{"formula": "InGaZnO4 in the amorphous phase", "case": "In atom (bonded to 4 O and 1 H; to 5 O without the defect; 2.41 Å from the defect) at an O vacancy holding one H (charge +1; as H on metal; the missing O was bonded to 1 In, 1 Ga and 1 Zn; nearest metals Ga at 1.8 Å, Zn at 2.1 Å, In at 2.4 Å, Zn at 3.0 Å and Ga at 3.5 Å)", "xc": "r²SCAN", "remark": "not checked against measurements; a learned potential made the glass; includes a lasting rearrangement of the glass; without the cell's charged background, about 0.2 eV higher per unit of positive charge; with the core hole its sign may differ", "In 1s BE shift (initial state only) vs. mean In BE of the defect-free film [eV]": 0.86, "defect-induced initial-state shift in the In 1s binding energy of the same atom [eV]": 0.48}